Computed values

formula; space group; case; functional; remark; result
rhombohedral ZnInGaO4; #160; gallium-site beryllium (BeGa), dopant-favourable growth limit, (Δμ_Be, Δμ_Ga) = (-4.85, -3.76) eV with respect to the elements; r2SCAN with HSE06 band edges + a polaron self-interaction correction; not checked against measurements; formation energy in the 0 charge state with the Fermi level at the valence band maximum 1.95 eV
zinc blende CdS; -; interstitial hydrogen (H_i), dopant-favourable growth limit, μ_H − μ_H(elemental) = -0.71 eV; r2SCAN with HSE06 band edges; not checked against measurements; "formation energy in the +1 charge state with the Fermi level at the valence band maximum 0.15 eV; formation energy in the -1 charge state with the Fermi level at the valence band maximum 4.23 eV; E_form (E_F at midgap) 1.20 eV"
normal spinel MgAl2O4; -; interstitial chlorine (Cl_i), μ_i = μ_i(pure element) for every species; HSE06; "a lower state may be missing; not converged with the cell's size; the guest may have taken a host atom's site; not checked against measurements"; formation energy in the -1 charge state with the Fermi level at the valence band maximum 10.19 eV
zinc blende InP; -; indium-site lithium (LiIn), dopant-favourable growth limit, (Δμ_Li, Δμ_In) = (-1.12, -0.57) eV with respect to the elements; r2SCAN+rVV10 with HSE06 band edges + a hydrogenic model with r2SCAN's band mass; not checked against measurements; "formation energy in the 0 charge state with the Fermi level at the valence band maximum 2.96 eV; formation energy in the -1 charge state with the Fermi level at the valence band maximum 3.00 eV"